DFT results

| Compound | Case | Method | Remark | Fragmentation energy at 0 K [eV] |
|---|---|---|---|---|
| gas-phase reaction Hf(SiH3)4⁻ → Hf(SiH3)3⁻ + SiH3 | - | ωB97M-V//ωB97X-D3(BJ) | not checked against measurements; a ground state's spin is unsure; spin-contaminated | 3.14 |
| the gas-phase dissociation NO⁺ → N⁺ + O | - | ωB97M-V//ωB97X-D3(BJ) | not checked against measurements | 11.74 |
| the gas-phase dissociation TaCl3(OtBu)⁻ → TaCl3⁻ + OtBu | - | ωB97M-V//ωB97X-D3(BJ) | not checked against measurements; spin-contaminated; a ground state's spin is unsure | 4.92 |
| the gas-phase dissociation ZnHBr⁻ → ZnBr + H⁻ | - | ωB97M-V//ωB97X-D3(BJ) | not checked against measurements | 2.95 |
| gas-phase reaction RhF2(OH)⁻ → RhF2⁻ + OH | - | ωB97M-V//ωB97X-D3(BJ) | not checked against measurements | 2.55 |
| gas-phase dissociation nBuSH⁻ (in loosely held pieces) → CH2CH2SH + C2H5⁻ | parent molecule: 1-butanethiol | ωB97M-V//ωB97X-D3(BJ) | not checked against measurements; the ion is at best metastable | 3.32 |
| gas-phase dissociation Ta(OEt)5⁺ → Ta(OEt)4 + OEt⁺ (rearranged) | - | ωB97M-V//ωB97X-D3(BJ) | not checked against measurements | 2.67 |
| the gas-phase dissociation InMe2(iPr)⁺ → InMe(iPr) + CH3⁺ | - | ωB97M-V//ωB97X-D3(BJ) | not checked against measurements | 5.19 |
| BHI2⁻(g) → BI2⁻(g) + H(g) | - | ωB97M-V//ωB97X-D3(BJ) | not checked against measurements | 3.35 |
| gas-phase dissociation HfCp2(NH2)2⁺ → HfCp(NH2)2⁺ + Cp | - | ωB97M-V//ωB97X-D3(BJ) | not checked against measurements | 2.24 |
| AsOF2⁺ → AsOF⁺ + F (gas phase) | - | ωB97M-V//ωB97X-D3(BJ) | not checked against measurements | 2.63 |
| gas-phase dissociation SnCl3(OMe)⁺ → SnCl3 + OCH3⁺ (rearranged) | - | ωB97M-V//ωB97X-D3(BJ) | not checked against measurements | 0.25 |
| gas-phase dissociation B(iPr)Cl2⁺ → B(iPr)Cl + Cl⁺ | - | ωB97M-V//ωB97X-D3(BJ) | not checked against measurements | 8.41 |
| gas-phase dissociation TiCl3(OSiH3)⁺ → TiCl3 + SiH3O⁺ (rearranged) | - | ωB97M-V//ωB97X-D3(BJ) | not checked against measurements; unsure, as CCSD(T) disagrees; the ion is at best metastable | -0.20 |
| SiOClBr⁺ → SiOCl⁺ + Br (gas phase) | - | ωB97M-V//ωB97X-D3(BJ) | not checked against measurements | 2.37 |
| gas-phase dissociation Mg(OMe)2⁺ → Mg(OMe) + OCH3⁺ (rearranged) | - | ωB97M-V//ωB97X-D3(BJ) | not checked against measurements | 2.04 |